Computed values

Compound & Case & Method & Remark & Result \\
\hline
CH₃-terminated amorphous SiO₂ (4.1 Si-CH₃ nm⁻²) & C atom (in C3H6O2; bonded to 2 H and 2 C) of reacted EtCOOH (turned into C4H9O2 (with CH3 from the slab, on Si)), coverage 0.69 per nm² & HSE06 ΔSCF on r²SCAN+rVV10 geometries & not checked against measurements; one small patch, and a learned potential made the glass; other products may be lower & core-level C 1s binding-energy shift (relative to C bonded to 2 H and 2 C in gaseous EtCOOH) -1.48 eV \\
pristine ruthenium (0001) substrate & C atom (in C4H9S; bonded to 2 H and 2 C; one of 2 alike) of reacted BuSH (split into C4H9S (on Ru) and H (on Ru)), coverage 0.99 per nm² & PBEsol ΔSCF on r²SCAN+rVV10 geometries & not checked against measurements; other products may be lower & core-level C 1s binding-energy shift (relative to C bonded to 2 H and 2 C in gaseous BuSH, 1.52 and 1.53 Å from its heavy neighbours, after adding the adsorbate-free surface's work function) -1.14 eV \\
hydroxylated monoclinic HfO2(-111), with 2.3 terminal OH and 2.3 bridging OH per nm² & C atom (in C8H13HfO; bonded to H, 2 C and Hf; one of 4 alike) of the adsorbed product of the step O-H* + Hf(MeCp)2Me(OMe) → O-Hf(MeCp)Me(OMe)* + MeCpH, coverage 0.76 per nm² & PBEsol ΔSCF on r²SCAN+rVV10 geometries & not checked against measurements; the product may have lower forms & core-level C 1s binding-energy shift (relative to C bonded to H, 2 C and Hf in gaseous Hf(MeCp)2Me(OMe), 1.42, 1.42 and 2.50 Å from its heavy neighbours) -0.23 eV \\